We ran r²SCAN+rVV10 on Hg₃Bi₂S₂Cl₈ in C2/m and found that its S quadrupolar coupling constant C_Q (absolute value) is 14.4 MHz and its S NQR frequency ν_NQR (highest line) is 7.24 MHz.
When ZnZr₂N in Cmcm is calculated with r2SCAN, the N quadrupolar coupling constant C_Q (absolute value) is 0.784 MHz and the N NQR frequency ν_NQR (highest line) is 0.610 MHz.
We ran r²SCAN+U on Pu₃SrCs₂O₁₂ in P1̄ and found that its Sr quadrupolar coupling constant C_Q (absolute value) is 25.3 MHz and its Sr NQR frequency ν_NQR (highest line) is 3.98 MHz.
When BiGaPd₆Ba₂ in C2/m is calculated with r2SCAN, the Ga quadrupolar coupling constant C_Q (absolute value) is 55.2 MHz, the Ga NQR frequency ν_NQR (highest line) is 27.6 MHz, the principal component of the electric field gradient at the bismuth site is 7.81 ×10²¹ V/m², the asymmetry parameter of the electric field gradient at Bi is 0.56, the Bi quadrupolar coupling constant C_Q (absolute value) is 79.7 MHz and the Bi NQR frequency ν_NQR (highest line) is 12.9 MHz.
When InNi₂Y₄Ge₄ in C2/m is calculated with r2SCAN, the In quadrupolar coupling constant C_Q (absolute value) is 158 MHz and the In NQR frequency ν_NQR (highest line) is 25.9 MHz.
When Bi₂Ba₅AsO in Cmc2₁ is calculated with r²SCAN+rVV10, the O quadrupolar coupling constant C_Q (absolute value) is 0.788 MHz and the O NQR frequency ν_NQR (highest line) is 0.235 MHz.
We ran r2SCAN on Al₂Pt₂CoFeTi₂ in P4̄m2 and found that its Al quadrupolar coupling constant C_Q (absolute value) is 0.980 MHz and its Al NQR frequency ν_NQR (highest line) is 0.271 MHz.
We ran r2SCAN on Ir₂TiHfCa in I4̄m2 and found that its Hf quadrupolar coupling constant C_Q (absolute value) is 1394 MHz, its Hf NQR frequency ν_NQR (highest line) is 299 MHz, its principal component of the electric field gradient at the titanium site is 2.92 ×10²¹ V/m², its asymmetry parameter of the electric field gradient at Ti is 0.00, its Ti quadrupolar coupling constant C_Q (absolute value) is 17.4 MHz and its Ti NQR frequency ν_NQR (highest line) is 3.74 MHz.
We ran r²SCAN+U on Sr2CrOsO6 in R-3 and found that its Cr quadrupolar coupling constant C_Q (absolute value) is 0.358 MHz, its Cr NQR frequency ν_NQR (highest line) is 0.179 MHz, its principal component of the electric field gradient at the oxygen site is 8.59 ×10²¹ V/m², its asymmetry parameter of the electric field gradient at O is 0.04, its O quadrupolar coupling constant C_Q (absolute value) is 5.32 MHz and its O NQR frequency ν_NQR (highest line) is 1.59 MHz.
When CaGa2Bi in P4/mmm is calculated with r2SCAN, the Ga quadrupolar coupling constant C_Q (absolute value) is 14.5 MHz, the Ga NQR frequency ν_NQR (highest line) is 7.94 MHz, the principal component of the electric field gradient at the bismuth site is 47.2 ×10²¹ V/m², the asymmetry parameter of the electric field gradient at Bi is 0.00, the Bi quadrupolar coupling constant C_Q (absolute value) is 482 MHz and the Bi NQR frequency ν_NQR (highest line) is 80.3 MHz.
We ran r2SCAN on Bi₂AlHf₆ in P6̄2m and found that its Bi quadrupolar coupling constant C_Q (absolute value) is 52.1 MHz and its Bi NQR frequency ν_NQR (highest line) is 8.68 MHz.
When Al₄Bi₂BaO₁₂ in I4/m is calculated with r2SCAN, the Bi quadrupolar coupling constant C_Q (absolute value) is 143 MHz, the Bi NQR frequency ν_NQR (highest line) is 22.9 MHz, the principal component of the electric field gradient at the aluminum site is 1.15 ×10²¹ V/m², the asymmetry parameter of the electric field gradient at Al is 0.29, the Al quadrupolar coupling constant C_Q (absolute value) is 4.06 MHz and the Al NQR frequency ν_NQR (highest line) is 1.20 MHz.
When Pu₂CuCaO₈ in Cmmm is calculated with r²SCAN+U, the Cu quadrupolar coupling constant C_Q (absolute value) is 94.7 MHz and the Cu NQR frequency ν_NQR (highest line) is 47.6 MHz.
We ran r²SCAN+U on CsK2UF8 in I4/mmm and found that its K quadrupolar coupling constant C_Q (absolute value) is 0.949 MHz, its K NQR frequency ν_NQR (highest line) is 0.475 MHz, its principal component of the electric field gradient at the fluorine site is 5.82 ×10²¹ V/m² and its asymmetry parameter of the electric field gradient at F is 0.06.
When AlMn₄Hf in F4̄3m is calculated with r2SCAN, the Mn quadrupolar coupling constant C_Q (absolute value) is 32.5 MHz, the Mn NQR frequency ν_NQR (highest line) is 9.17 MHz, the principal component of the electric field gradient at the aluminum site is -0.29 ×10²¹ V/m², the asymmetry parameter of the electric field gradient at Al is 0.00, the Al quadrupolar coupling constant C_Q (absolute value) is 1.03 MHz and the Al NQR frequency ν_NQR (highest line) is 0.309 MHz.
When V₃Zr₃N in Fd3̄m is calculated with r2SCAN, the N quadrupolar coupling constant C_Q (absolute value) is 0.203 MHz and the N NQR frequency ν_NQR (highest line) is 0.183 MHz.